Crystal  Space group  System  Method  Remark  Result
ordered GaSe0.5S0.5  P-3m1  neutral vacancy on the gallium sublattice (V_Ga) (site 4 of 4), 48 atoms per supercell  r²SCAN+D3(BJ)  doubtful  net spin magnetisation per cell 0.119 μ_B; highest spin moment of any atom 0.006 μ_B
CdZnO2  P3m1  N substituting for O (site 2 of 8), 4.17% N  PBEsol  doubtful: the moment doesn't fit the electron count, so bands are partly filled on this k-mesh  net spin magnetisation per cell 0.879 μ_B; highest spin moment of any atom 0.260 μ_B
magnesium metasilicate (MgSiO3)  Imm2  boron replacing silicon (B_Si) (site 1 of 2), 1 out of 6  PBE  -  net spin magnetisation per cell 1 μ_B; highest spin moment of any atom 0.126 μ_B
SrZrNb2O8  C2  neutral zirconium interstitial (Zr_i), 24 atoms per supercell  PBE  -  net spin magnetisation per cell 2 μ_B
Ag3Cu3N2  P-4m2  lead replacing silver (Pb_Ag) (site 2 of 2), 1 out of 12  PBE  doubtful  net spin magnetisation per cell 0.254 μ_B; highest spin moment of any atom 0.040 μ_B
ordered WS0.5Se1.5  P3m1  neutral sulfur antisite on the tungsten site (S_W) (next to 3 S and 3 Se), 24 atoms per supercell  r²SCAN+rVV10  doubtful: the moment doesn't fit the electron count, so bands are partly filled on this k-mesh  net spin magnetisation per cell 0.520 μ_B; highest spin moment of any atom 0.081 μ_B
wurtzite magnesium telluride  -  neutral hydrogen interstitial (H_i), 36 atoms per supercell  PBEsol  -  net spin magnetisation per cell 1 μ_B; highest spin moment of any atom 0.228 μ_B
K4CuAlF8  C2/m  oxygen replacing fluorine (O_F) (site 5 of 5), 12.5% O substitution  PBE+U  doubtful  net spin magnetisation per cell 0.999 μ_B; highest spin moment of any atom 0.798 μ_B